First-principles data

| crystal | symmetry | case | functional | remark | result |
|---|---|---|---|---|---|
| CsAgTeS3(001) surface | #14 | d_slab = 4.1 Å | HISS+SOC | - | theoretical minimum direct band gap 1.551 eV |
| Fe3Al | Fm-3m | Ru substituting for Al, 1 in 8 | r²SCAN | doubtful | energy of substitution 0.6 eV |
| CaAuAl2 | #63 | - | TM | - | density of states N(E) averaged over approximately E_F ± 0.4 eV 0.321 states/eV per atom |
| Pt3Al | P4/mbm | Sn substituting for Al, 1 in 8 | r²SCAN | - | lattice parameter along the a axis 5.513 Å; c-axis lattice parameter 7.870 Å; volumetric strain based on volume per atom 1.374 % |
| Ba2CN2Br2 | #12 | neutral Br interstitial, simulation box of 28 atoms | r²SCAN | - | largest displacement of a host atom 0.439 Å |
| CaNi3Al2 | #191 | neutral Al antisite on the Ni site, relative to the pure elements, supercell of 36 atoms | BEEF-vdW | doubtful: it includes the strain energy of another functional's geometry | formation energy E_f 0.9 eV |
| Mn5Si3-type Zr5Si3 | - | Ag atom occupying a Zr lattice site (8-fold site), 1 out of 20 | HSE | - | density of states N(E) averaged over approximately E_F ± 0.4 eV 0.403 states/eV per atom |
| Y2MnS4 | #36 | neutral S-site vacancy (site 3 of 4), relative to the pure elements, supercell of 28 atoms | GGA-PBEsol | not the ground state | formation energy E_f 3.7 eV |
| K2HgGeSe4 | #121 | - | DD-RSH-CAM | - | theoretical max. energy gap near E_F 2.972 eV; theoretical HOMO-LUMO energy gap ΔE_HL 2.972 eV |
| Ba3RhC3N3(0001) surface | #176 | d_slab = 11.5 Å | HSE | doubtful: it includes the strain energy of another functional's geometry | γ_surf 0.5 J m-2 |
| In2F3 | C2/m | (010) surface, 6.5 Å film | AM05 | - | theoretical band gap 1.1 eV |
| TiAl | #156 | Hf atom occupying a Ti lattice site (site 1 of 5), 1 out of 20 | GGA-PBEsol | - | density of states N(E) averaged over approximately E_F ± 0.4 eV 0.863 states/eV per atom |